Calculated properties

Within transition-state theory on rev-vdW-DF2//r2SCAN+rVV10, the reaction O-H* + Hf(NMe2)4 → O-Hf(NMe2)3* + HNMe2 (Hf(NMe2)4 = tetrakis(dimethylamido)hafnium) at a full inhibitor layer of 3-hexyne (bound by hexyne + H* → C6H11*; 2.5 per nm²), less one molecule per cell, on amorphous HfO2 with 6.7 OH/nm² (cell footprint 1.19 nm², gas pressure set to 10 Pa) (remark: not checked against measurements; one patch of a glass that a learned potential made; with estimated vibrations) is found to have an Arrhenius activation energy of the reaction from the adsorbed state at 250 °C of 0.31 eV, a log k (base 10, k in s⁻¹) for the surface reaction from the adsorbed state at 250 °C of 5.1, a log10 of the back-reaction rate constant in s⁻¹ at 250 °C of 6.0 and a log10 of the reaction probability per surface collision at 250 °C of -6.8.
The reaction N-H* + HfCp(NMe2)3 → N-Hf(C5H5)(NMe2)2* + HNMe2 (HfCp(NMe2)3 = (cyclopentadienyl)tris(dimethylamido)hafnium) at a full inhibitor layer of trichloro(propyl)silane (bound by Si(nPr)Cl3 + H* → SiC3H7Cl2* + HCl; 2.6 per nm²) on amorphous Si3N4 with 4.3 NH2 and 4.3 NH per nm² (1.16 nm² cell, gas at 10 Pa) was studied in transition-state theory on ωB97M-V//r2SCAN+rVV10 (remark: not checked against measurements; from a constrained structure, not a true saddle; its edge-sharing tetrahedra may be unusually reactive; one patch of a glass that a learned potential made; the slab has a lower form; with estimated vibrations), where its Arrhenius activation energy of the reaction from the adsorbed state at 250 °C equals 3.14 eV, its log k (base 10, k in s⁻¹) for the surface reaction from the adsorbed state at 250 °C equals -19.3 and its log10 of the reaction probability per surface collision at 250 °C equals -30.4.
Within transition-state theory on r2SCAN+rVV10, the reaction O-H* + HfCp(OMe)3 → O-Hf(C5H5)(OMe)2* + MeOH (HfCp(OMe)3 = (cyclopentadienyl)trimethoxohafnium) on model SiOCH: methylated a-SiO2, 2.8 Si-CH3 nm⁻², 1.4 OH nm⁻² (cell footprint 1.45 nm², gas pressure set to 10 Pa) (remark: this method missed its lab check on sticking probabilities; one patch of a glass that a learned potential made; the slab may have a lower form) is found to have an Arrhenius activation energy of the reaction from the adsorbed state at 250 °C of 0.17 eV, a log₁₀ of the Arrhenius prefactor for the surface reaction starting from the adsorbed state, in s⁻¹, at 250 °C of 13.1, a log k (base 10, k in s⁻¹) for the surface reaction from the adsorbed state at 250 °C of 11.5, a log10 of the back-reaction rate constant in s⁻¹ at 250 °C of 8.8 and a log10 of the reaction probability per surface collision at 250 °C of -0.7.
Within transition-state theory on HSE06-D3(BJ)//r2SCAN+rVV10, the reaction O-H* + Ru(EtCp)2 → O-Ru(EtCp)* + EtCpH (Ru(EtCp)2 = bis(ethylcyclopentadienyl)ruthenium) at a full inhibitor layer of acetylacetone (enol) (bound by Hacac + OH* → C5H7O2* + H2O; 2.0 per nm²), less one molecule per cell, on amorphous TiO2 with 4.1 OH per nm² (1.46 nm² cell, gas at 10 Pa) (remark: not checked against measurements; one patch of a glass that a learned potential made; with estimated vibrations) is found to have an Arrhenius activation energy of the reaction from the adsorbed state at 250 °C of 2.54 eV, a log k (base 10, k in s⁻¹) for the surface reaction from the adsorbed state at 250 °C of -11.8, a log10 of the back-reaction rate constant in s⁻¹ at 250 °C of 2.7, an Arrhenius activation energy for desorption of the gaseous product at 250 °C of 0.89 eV, a log10 k_des (k_des in s⁻¹) for the gaseous product at 250 °C of 9.7 and a log10 of the reaction probability per surface collision at 250 °C of -19.9.
The reaction OH* + nPrCOOH → C4H7O2* + H2O (nPrCOOH = butanoic acid) on amorphous Al2O3 with 7.2 OH/nm² (cell footprint 1.11 nm², gas pressure set to 10 Pa) was studied in transition-state theory on ωB97M-V//r2SCAN+rVV10 (remark: r2SCAN+rVV10 missed its lab check on sticking probabilities; one patch of a glass that a learned potential made; the slab has a lower form; with estimated vibrations), where its Arrhenius activation energy of the reaction from the adsorbed state at 250 °C equals 0.52 eV, its log k (base 10, k in s⁻¹) for the surface reaction from the adsorbed state at 250 °C equals 7.8, its log10 of the back-reaction rate constant in s⁻¹ at 250 °C equals 11.7 and its log10 of the reaction probability per surface collision at 250 °C equals 0.0.
The reaction Ru(EtCp)2 → C14H17Ru* + H* (by C-H scission; Ru(EtCp)2 = bis(ethylcyclopentadienyl)ruthenium) at a full inhibitor layer of isopropanol (bound by iPrOH → C3H7O* + ½ H2; 3.8 per nm²) on bare Ru(0001) slab (cell footprint 1.57 nm², gas pressure set to 10 Pa) was studied in transition-state theory on rev-vdW-DF2//r2SCAN+rVV10 (remark: not checked against measurements; an unconfirmed saddle; the inhibitors move aside, over an unknown barrier; with estimated vibrations), where its Arrhenius activation energy of the reaction from the adsorbed state at 250 °C equals 0.96 eV, its log k (base 10, k in s⁻¹) for the surface reaction from the adsorbed state at 250 °C equals 3.6, its log10 of the back-reaction rate constant in s⁻¹ at 250 °C equals 7.3 and its log10 of the reaction probability per surface collision at 250 °C equals -10.5.
Within transition-state theory on r2SCAN+rVV10, the reaction Si-H* + SiCl4 → Si-Cl* + SiHCl3 on Si(100)-2×1:H, with a single H on every dimer atom (cell footprint 1.18 nm², gas pressure set to 10 Pa) (remark: this method missed its lab check on sticking probabilities) is found to have an Arrhenius activation energy of the reaction from the adsorbed state at 250 °C of 1.64 eV, a log₁₀ of the Arrhenius prefactor for the surface reaction starting from the adsorbed state, in s⁻¹, at 250 °C of 12.0, a log k (base 10, k in s⁻¹) for the surface reaction from the adsorbed state at 250 °C of -3.8, a log10 of the back-reaction rate constant in s⁻¹ at 250 °C of -4.6 and a log10 of the reaction probability per surface collision at 250 °C of -17.7.
Within transition-state theory on r2SCAN+rVV10, the reaction [C2H3O2]* + Ru(tmm)(CO)3 → [C2H3O2]Ru(tmm)(CO)2* + CO (Ru(tmm)(CO)3 = tricarbonyl(trimethylenemethane)ruthenium) at a full inhibitor layer of acetic acid (bound by AcOH + OH* → C2H3O2* + H2O; 3.9 per nm²), less one molecule per cell, on amorphous Ta2O5 with 4.7 OH/nm² (cell footprint 1.27 nm², gas pressure set to 10 Pa) (remark: not checked against measurements; from a constrained structure, not a true saddle; one patch of a glass that a learned potential made; the slab has a lower form; with estimated vibrations) is found to have an Arrhenius activation energy of the reaction from the adsorbed state at 250 °C of 1.85 eV, a log₁₀ of the Arrhenius prefactor for the surface reaction starting from the adsorbed state, in s⁻¹, at 250 °C of 12.7, a log k (base 10, k in s⁻¹) for the surface reaction from the adsorbed state at 250 °C of -5.1, a log10 of the back-reaction rate constant in s⁻¹ at 250 °C of 9.4 and a log10 of the reaction probability per surface collision at 250 °C of -12.7.
The reaction Ru(dmbd)(CO)3 → Ru(dmbd)(CO)2* + CO* (Ru(dmbd)(CO)3 = tricarbonyl(2,3-dimethylbutadiene)ruthenium) at a full inhibitor layer of acetylacetone (enol) (bound by Hacac → C5H7O2* + ½ H2; 3.4 per nm²) on bare TiN(100) (1.78 nm² cell, gas at 10 Pa) was studied in transition-state theory on optB88-vdW//r2SCAN+rVV10 (remark: not checked against measurements; from a constrained structure, not a true saddle; its electronic state is in doubt; with estimated vibrations), where its Arrhenius activation energy of the reaction from the adsorbed state at 250 °C equals 3.77 eV and its log k (base 10, k in s⁻¹) for the surface reaction from the adsorbed state at 250 °C equals -24.5.
The reaction SiH3(NiPr2) → SiH2(NiPr2)* + H* (SiH3(NiPr2) = (diisopropylamino)silane) at a full inhibitor layer of butanethiol (bound by BuSH → C4H9* + S* + ½ H2; 2.7 per nm²) on bare W(110) (1.48 nm² cell, gas at 10 Pa) was studied in transition-state theory on optB88-vdW//r2SCAN+rVV10 (remark: not checked against measurements; a higher saddle may lie on the way; the inhibitors move aside, over an unknown barrier; with estimated vibrations), where its Arrhenius activation energy of the reaction from the adsorbed state at 250 °C equals 0.12 eV, its log k (base 10, k in s⁻¹) for the surface reaction from the adsorbed state at 250 °C equals 11.9, its log10 of the back-reaction rate constant in s⁻¹ at 250 °C equals 4.6 and its log10 of the reaction probability per surface collision at 250 °C equals 0.0.
The reaction [C2H3O2]* + Hf(NMe2)4 → NMe2* + [C2H3O2]Hf(NMe2)3* (Hf(NMe2)4 = tetrakis(dimethylamido)hafnium) at a full inhibitor layer of acetic acid (bound by AcOH + OH* → C2H3O2* + H2O; 3.8 per nm²) on native-oxide model for ruthenium consisting of a disordered RuO2 layer on Ru(0001) with 3.8 OH per square nanometre (cell footprint 1.57 nm², gas pressure set to 10 Pa) was studied in transition-state theory on r2SCAN+rVV10 (remark: not checked against measurements; from a constrained structure, not a true saddle; one patch of a glass that a learned potential made; other bonds change too; with estimated vibrations), where its Arrhenius activation energy of the reaction from the adsorbed state at 250 °C equals 0.02 eV, its log₁₀ of the Arrhenius prefactor for the surface reaction starting from the adsorbed state, in s⁻¹, at 250 °C equals 13.1, its log k (base 10, k in s⁻¹) for the surface reaction from the adsorbed state at 250 °C equals 12.9, its log10 of the back-reaction rate constant in s⁻¹ at 250 °C equals 10.7 and its log10 of the forward rate per site in s⁻¹ at 250 °C, ignoring the reverse reaction equals 4.1.
Within transition-state theory on optB88-vdW//r2SCAN+rVV10, the reaction Ru(tmm)(CO)3 → Ru(tmm)(CO)2* + CO* (Ru(tmm)(CO)3 = tricarbonyl(trimethylenemethane)ruthenium) at a full inhibitor layer of benzenethiol (bound by PhSH → C6H5S* + ½ H2; 5.4 per nm²) on bare Cu(111) slab (cell footprint 1.48 nm², gas pressure set to 10 Pa) (remark: not checked against measurements; a surface atom is drawn up, over an unknown barrier; from a constrained structure, not a true saddle; with estimated vibrations) is found to have an Arrhenius activation energy of the reaction from the adsorbed state at 250 °C of 2.65 eV, a log k (base 10, k in s⁻¹) for the surface reaction from the adsorbed state at 250 °C of -12.5 and a log10 of the reaction probability per surface collision at 250 °C of -25.9.